Calculated properties

Calculations on a Zn atom (bonded to 4 O at 1.96 to 2.07 Å) in InGaZnO₄ (amorphous) (defect-free, quenched sample 6) with DFT (r2SCAN) (remark: such values missed their lab check; a learned potential made the glass) yield a quadrupole coupling C_Q of ⁶⁷Zn of -14.9 MHz and a field-gradient asymmetry η of 0.27.